{"compound": "Mg₂OS", "space_group": "Pmmn, #59", "method": "RPA on RPBE's orbitals, for r2SCAN's lowest face", "RPA surface energy [J/m2]": 0.74}
{"compound": "α-LiAlO2", "space_group": "R-3m", "method": "RPA on RPBE's orbitals, for r2SCAN's lowest face", "RPA surface energy [J/m2]": 1.09}
{"compound": "CaY₂O₂", "space_group": "I4/mmm, #139", "method": "RPA on RPBE's orbitals, for r2SCAN+rVV10's lowest face", "RPA surface energy [J/m2]": 0.74}
{"compound": "TbNiP", "space_group": "P6₃/mmc, #194", "method": "RPA on RPBE's orbitals, for r2SCAN's lowest face", "RPA surface energy [J/m2]": 1.60}
{"compound": "tricopper antimonide", "space_group": "P6₃/mmc, #194", "method": "RPA on RPBE's orbitals, for r2SCAN+rVV10's lowest face", "RPA surface energy [J/m2]": 0.77}
{"compound": "Ni3PtGa3Al", "space_group": "R3", "method": "RPA on RPBE's orbitals, for r2SCAN's lowest face", "RPA surface energy [J/m2]": 1.73}
{"compound": "LiAlC", "space_group": "F-43m, #216", "method": "RPA on RPBE's orbitals, for r2SCAN's lowest face", "RPA surface energy [J/m2]": 1.66}
{"compound": "beryllium silicon nitride", "space_group": "P-4m2, #115", "method": "RPA on RPBE's orbitals, for r2SCAN's lowest face", "RPA surface energy [J/m2]": 2.80}
{"compound": "VNiPt", "space_group": "Imm2, #44", "method": "RPA on RPBE's orbitals, for r2SCAN's lowest face", "RPA surface energy [J/m2]": 2.36}
{"compound": "Sn", "space_group": "P6/mmm", "method": "RPA on RPBE's orbitals, for r2SCAN+rVV10's lowest face", "RPA surface energy [J/m2]": 0.59}
{"compound": "aluminum nitride", "space_group": "F-43m, #216", "method": "RPA on RPBE's orbitals, for r2SCAN's lowest face", "RPA surface energy [J/m2]": 2.51}
{"compound": "Ta₃WNS", "space_group": "P4mm, #99", "method": "RPA on RPBE's orbitals, for r2SCAN+rVV10's lowest face", "RPA surface energy [J/m2]": 0.87}
{"compound": "Na2Ni2Rh2AlSi3", "space_group": "P4mm", "method": "RPA on RPBE's orbitals, for r2SCAN+rVV10's lowest face", "RPA surface energy [J/m2]": 0.35}
{"compound": "CuScHf₂N₄", "space_group": "Cmmm, #65", "method": "RPA on RPBE's orbitals, for r2SCAN's lowest face", "RPA surface energy [J/m2]": 1.30}
{"compound": "Li₂RuAl", "space_group": "F-43m, #216", "method": "RPA on RPBE's orbitals, for r2SCAN's lowest face", "RPA surface energy [J/m2]": 1.22}
{"compound": "HfTaSi", "space_group": "I4/mmm, #139", "method": "RPA on RPBE's orbitals, for r2SCAN's lowest face", "RPA surface energy [J/m2]": 2.25}